crystal	space group	system	functional	result
FeCo3Sn4	Im-3m	-	GGA-PBEsol	magnetization M 0.4 μ_B/atom
Ga2 In5 Se2 Te5	Cm	Al substitutional on In (site 4 of 5), 1 in 15	r²SCAN	average DOS within approximately ±0.4 eV of the Fermi level 0.381 states/eV per atom